Q: What does r2SCAN+rVV10 give for C16H19OP (space group #7)?
A: The avg. Bader vol. (C) is 11.3 Å^3, the avg. Bader vol. (H) is 6.6 Å^3, the avg. Bader vol. (P) is 5.0 Å^3 and the avg. Bader vol. (O) is 19.2 Å^3.

Task: estimate the r2SCAN result for Co19Nd5B6 (space group #191).
Answer: avg. Bader vol. (Nd) 17.1 Å^3, avg. Bader vol. (Co) 12.5 Å^3 and avg. Bader vol. (B) 8.5 Å^3

Task: estimate the r2SCAN result for AlAu12Ag3 (space group #123).
Answer: avg. Bader vol. (Ag) 15.2 Å^3, avg. Bader vol. (Au) 18.5 Å^3 and avg. Bader vol. (Al) 8.0 Å^3

Q: What does r2SCAN give for Na2LiGaP2 (space group Cmce)?
A: The avg. Bader vol. (Na) is 10.0 Å^3, the avg. Bader vol. (Li) is 3.4 Å^3, the avg. Bader vol. (Ga) is 15.1 Å^3 and the avg. Bader vol. (P) is 37.3 Å^3.

Task: estimate the r2SCAN+rVV10 result for C3H4BrCdN3S (space group P21/c).
Answer: avg. Bader vol. (Cd) 17.9 Å^3, avg. Bader vol. (C) 8.4 Å^3, avg. Bader vol. (N) 12.3 Å^3, avg. Bader vol. (H) 6.3 Å^3, avg. Bader vol. (S) 27.8 Å^3 and avg. Bader vol. (Br) 42.2 Å^3

Q: What does r2SCAN give for VCr4Al (space group P4/mmm)?
A: The avg. Bader vol. (V) is 11.8 Å^3, the avg. Bader vol. (Cr) is 13.8 Å^3 and the avg. Bader vol. (Al) is 12.6 Å^3.

Q: What does r2SCAN give for NpCu5Al7 (space group Imm2)?
A: The avg. Bader vol. (Np) is 21.5 Å^3, the avg. Bader vol. (Cu) is 16.8 Å^3 and the avg. Bader vol. (Al) is 12.2 Å^3.

Task: estimate the r2SCAN result for Nb14WIn (space group P4/mmm).
Answer: avg. Bader vol. (Nb) 17.6 Å^3, avg. Bader vol. (W) 21.0 Å^3 and avg. Bader vol. (In) 21.5 Å^3

Task: estimate the r2SCAN result for La5Ru3Ge2 (space group I213).
Answer: avg. Bader vol. (La) 23.8 Å^3, avg. Bader vol. (Ru) 25.5 Å^3 and avg. Bader vol. (Ge) 23.0 Å^3

Task: estimate the r2SCAN result for W2ScCuO8 (space group #2).
Answer: avg. Bader vol. (Cu) 12.6 Å^3, avg. Bader vol. (Sc) 8.7 Å^3, avg. Bader vol. (W) 9.1 Å^3 and avg. Bader vol. (O) 12.9 Å^3

Task: estimate the r2SCAN+rVV10 result for C12H12ClFN2O3 (space group #2).
Answer: avg. Bader vol. (C) 8.9 Å^3, avg. Bader vol. (H) 6.2 Å^3, avg. Bader vol. (O) 15.7 Å^3, avg. Bader vol. (N) 11.5 Å^3, avg. Bader vol. (Cl) 30.7 Å^3 and avg. Bader vol. (F) 17.0 Å^3

Task: estimate the r2SCAN result for WScB4 (space group #71).
Answer: avg. Bader vol. (Sc) 8.4 Å^3, avg. Bader vol. (W) 13.0 Å^3 and avg. Bader vol. (B) 8.2 Å^3

Q: What does r2SCAN give for AlGa3O6 (space group #2)?
A: The avg. Bader vol. (Ga) is 7.9 Å^3, the avg. Bader vol. (Al) is 3.3 Å^3 and the avg. Bader vol. (O) is 12.4 Å^3.

Task: estimate the r2SCAN+rVV10 result for Sr6Sb3As (space group #14).
Answer: avg. Bader vol. (Sr) 23.9 Å^3, avg. Bader vol. (Sb) 66.2 Å^3 and avg. Bader vol. (As) 50.7 Å^3

Task: estimate the r2SCAN+rVV10 result for Ca2Cs3I2Cl5 (space group #139).
Answer: avg. Bader vol. (Cs) 38.8 Å^3, avg. Bader vol. (Ca) 13.0 Å^3, avg. Bader vol. (I) 58.3 Å^3 and avg. Bader vol. (Cl) 33.6 Å^3

Q: What does r2SCAN give for GaCu5 (space group #12)?
A: The avg. Bader vol. (Cu) is 11.8 Å^3 and the avg. Bader vol. (Ga) is 12.6 Å^3.